First-principles data

layered perovskite Sr2MoO4 (I4/mmm), +1.6% equibiaxial strain in (100)
functional: SevenNet-l3i5 (machine-learned potential)
energy relative to the unstrained cell: 5.494 meV/atom
mean in-plane stress, positive in tension: 3.565 GPa

CoCdSb2S2 (Pm), -1% biaxial strain in the (001) plane
functional: PET-OMat-S (machine-learned potential)
energy relative to the unstrained cell: 1.802 meV/atom
mean in-plane stress, positive in tension: -1.425 GPa